Computed values

We ran PBEsol ΔSCF on r2SCAN geometries on an O atom (bonded to 3 Hf at 2.05 to 2.25 Å; 2.9 Å from the defect's centre; 4.3 Å into the amorphous HfO2 from the electrode's outer plane) at interstitial O (2.0 Å into the amorphous HfO2 from the electrode's outer plane) in a stack of amorphous HfO2 and amorphous SiO2 between TiN(001) electrodes with 1.7 more O per nm² (remark: atoms' shifts narrowly missed their lab check; one small model of the interface; includes a wider rearrangement of the stack; atoms move off their sites; the oxide's binding energies are probably too high) and found that its XPS binding energy of O 1s with respect to the Fermi level, calibrated to a single experimental line is 531.07 eV. When a surface O atom (bonded to 3 Al, and to Hf of the adsorbate; 0.1 Å below the adsorbate-free surface's top heavy atom; one of 3 alike) beside intact adsorbed HfCl4 on clean (0001) face of Al$_2$O$_3$ in the alpha phase (θ = 0.73 nm⁻²) is calculated with PBEsol ΔSCF on r2SCAN+rVV10 geometries (remark: its lab check passed, but had no case like this; at best metastable, as a reacted form is lower), the O 1s BE (vs. E$_{vac}$ of the adsorbate-free surface, one-point calibration to experiment) is 536.54 eV and the O 1s binding energy shift relative to the substrate peak is 1.08 eV. When an O atom (in CHO2; bonded to H and C) of reacted HCOOH (split into CHO2 (on Ru) and H (on Ru)) on bare Ru(0001) (coverage 0.99 per nm²) is calculated with r2SCAN ΔSCF on r2SCAN+rVV10 geometries (remark: other products may be lower), the Fermi-referenced O 1s XPS binding energy calibrated to a single measured peak is 533.22 eV. When a surface O atom (bonded to Si; accepting an H bond from N, accepting 2 H bonds from O; 0.3 Å below the adsorbate-free surface's top heavy atom) beside reacted N,N'-dimethylacetamidine (turned into C4H11N2 (with H from the slab, with no bond to the surface)) on α-cristobalite SiO2(101) with 4.9 single silanols per nm² (coverage 0.61 per nm²) is calculated with HSE06 ΔSCF on r2SCAN+rVV10 geometries (remark: its lab check passed, but had no case like this; other products may be lower), the O 1s BE (vs. E$_{vac}$ of the adsorbate-free surface, one-point calibration to experiment) is 535.43 eV and the O 1s binding energy shift relative to the substrate peak is -2.52 eV. When an O atom (bonded to 2 Al at 1.70 to 1.85 Å and 1 Mg at 1.98 Å; bonded to the added Mg; 3.3 Å into the amorphous Al2O3 from the electrode's outer plane) at Mg on Al's site (2.5 Å into the amorphous Al2O3 from the electrode's outer plane) in a stack of amorphous Al$_2$O$_3$ capacitor with Mo(110) electrodes and 6.2 excess O atoms per nm² is calculated with PBEsol ΔSCF on r2SCAN geometries (remark: atoms' shifts narrowly missed their lab check; one small model of the interface; the stack has a lower, rebuilt form; the oxide's binding energies are probably too high), the XPS binding energy of O 1s with respect to the Fermi level, calibrated to a single experimental line is 530.63 eV. We ran PBEsol ΔSCF on r2SCAN+rVV10 geometries on an O atom (in C12H15HfO; bonded to H and Hf, and to Hf of the surface; donating an H bond to O) of the adsorbed product of the step O-Hf(MeCp)2(OMe)* + H2O → O-Hf(MeCp)2(OH)* + MeOH (earlier: Hf(MeCp)2Me(OMe) binds at O-H and loses Me as CH4) on hydroxylated monoclinic HfO2(-111), with 2.3 terminal OH and 2.3 bridging OH per nm² (coverage 0.76 per nm²) (remark: its lab check passed, but had no case like this; the product may have lower forms) and found that its O 1s BE (vs. E$_{vac}$ of the adsorbate-free surface, one-point calibration to experiment) is 536.94 eV and its O 1s binding energy shift relative to the substrate peak is 1.60 eV. When a surface O atom (bonded to Ga, and to Mo of the adsorbate; 0.1 Å below the adsorbate-free surface's top heavy atom) beside the adsorbed product of the step O-H* + MoO2Cl2 → O-MoO2Cl* + HCl on GaAs(110) surface with every topmost Ga capped by one OH and every topmost As by one H (θ = 0.74 nm⁻²) is calculated with r2SCAN ΔSCF on r2SCAN+rVV10 geometries (remark: its lab check passed, but had no case like this; the surface is metastable, as it has a lower form; the product may have lower forms), the O 1s BE (vs. E$_{vac}$ of the adsorbate-free surface, one-point calibration to experiment) is 536.05 eV. When a surface O atom (bonded to Ir, and to C of the adsorbate; 0.8 Å above the adsorbate-free surface's top heavy atom) beside reacted pyridine (split into C5H4N (on Ir and O) and H (on Ir)) on Ir(111) with one fcc-bound O atom per four top-layer Ir atoms (2×2 periodicity) (θ = 0.98 nm⁻²) is calculated with RPBE ΔSCF on r2SCAN+rVV10 geometries (remark: its lab check passed, but had no case like this; other products may be lower), the Fermi-referenced O 1s XPS binding energy calibrated to a single measured peak is 530.80 eV. We ran HSE06 ΔSCF on r2SCAN+rVV10 geometries on a surface O atom (bonded to Si, and to Hf of the adsorbate; 0.2 Å above the adsorbate-free surface's top heavy atom) beside reacted Hf(NEtMe)4 (turned into C12H33HfN4 (with H from the slab, on O)) on Si(100)-(2×1), with one OH and one H on each dimer, and every OH on the same side of the row (coverage 0.42 per nm²) (remark: its lab check passed, but had no case like this; other products may be lower) and found that its O 1s BE (vs. E$_{vac}$ of the adsorbate-free surface, one-point calibration to experiment) is 534.61 eV. We ran r2SCAN ΔSCF on r2SCAN+rVV10 geometries on an O atom (bonded to C, and to 3 Mo of the surface) of intact adsorbed acetic acid on bare Mo(110) (coverage 0.89 per nm²) and found that its Fermi-referenced O 1s XPS binding energy calibrated to a single measured peak is 531.77 eV. We ran PBEsol ΔSCF on r2SCAN+rVV10 geometries on a surface O atom (bonded to 2 H and Zr; donating an H bond to S; 0.5 Å above the adsorbate-free surface's top heavy atom) beside reacted BuSH (split into C4H9S (on Zr) and H (on O)) on hydroxylated monoclinic ZrO2(-111), with 4.5 bridging OH per nm² (coverage 0.75 per nm²) (remark: its lab check passed, but had no case like this; other products may be lower) and found that its O 1s BE (vs. E$_{vac}$ of the adsorbate-free surface, one-point calibration to experiment) is 537.84 eV and its O 1s binding energy shift relative to the substrate peak is 3.01 eV. We ran r2SCAN ΔSCF on an O atom (bonded to 4 Hf at 2.09 to 2.50 Å; 4.6 Å into the monoclinic HfO2(010) from the electrode's outer plane) in a stack of stack of HfO$_2$ (monoclinic, (010) orientation) between TiN(001) electrodes with its oxygen content raised by 3.7 atoms/nm² (remark: atoms' shifts narrowly missed their lab check; one small model of the interface; the oxide's binding energies are probably too high) and found that its XPS binding energy of O 1s with respect to the Fermi level, calibrated to a single experimental line is 530.94 eV. When a surface O atom (bonded to Si, and to Hf of the adsorbate; level with the adsorbate-free surface's top heavy atom) beside the adsorbed product of the step O-H* + Hf(NMe2)4 → O-Hf(NMe2)3* + HNMe2 on Si$_{0.5}$Ge$_{0.5}$(100) with Si–OH and Ge–H on every dimer, alternating sides along the dimer row (θ = 0.82 nm⁻²) is calculated with PBEsol ΔSCF on r2SCAN+rVV10 geometries (remark: its lab check passed, but had no case like this; one random arrangement of the alloy; the product may have lower forms), the O 1s BE (vs. E$_{vac}$ of the adsorbate-free surface, one-point calibration to experiment) is 534.95 eV. When an O atom (in ClMoO2; bonded to Mo, and to Y of the surface) of reacted MoO2Cl2 (split into ClMoO2 (on O and Y) and Cl (on Y)) on adsorbate-free Y$_2$O$_3$(111) in the bixbyite structure (θ = 0.52 nm⁻²) is calculated with HSE06 ΔSCF on r2SCAN+rVV10 geometries (remark: its lab check passed, but had no case like this; other products may be lower; less sure, as electrons probably drifted into a level that the hole pulls down), the O 1s BE (vs. E$_{vac}$ of the adsorbate-free surface, one-point calibration to experiment) is 534.96 eV and the O 1s binding energy shift relative to the substrate peak is 1.21 eV. We ran r2SCAN ΔSCF on r2SCAN+rVV10 geometries on a surface O atom (bonded to Ga, Zn and In, and to Ti of the adsorbate; 1.7 Å below the adsorbate-free surface's top heavy atom) beside intact adsorbed TiCl4 on bare non-crystalline InGaZnO$_4$ (θ = 0.86 nm⁻²) (remark: its lab check passed, but had no case like this; one small patch, and a learned potential made the glass) and found that its O 1s BE (vs. E$_{vac}$ of the adsorbate-free surface, one-point calibration to experiment) is 536.42 eV, its O 1s binding energy shift relative to the substrate peak is 0.39 eV, its initial-state term of ΔE$_B$(O 1s) relative to the substrate line is 0.59 eV and its final-state contribution to the O 1s core-level shift relative to the substrate peak is -0.20 eV. We ran HSE06 ΔSCF on r2SCAN+rVV10 geometries on an O atom (bonded to C and Sn; one of 4 alike) of gaseous tetramethoxotin (Sn(OMe)4) (molecule in isolation) and found that its binding energy E$_b$ of the oxygen 1s level with respect to the vacuum level on a scale anchored to one measured peak is 537.40 eV and its O 1s binding energy shift relative to O bonded to 2 H in gas-phase H$_2$O is -2.50 eV.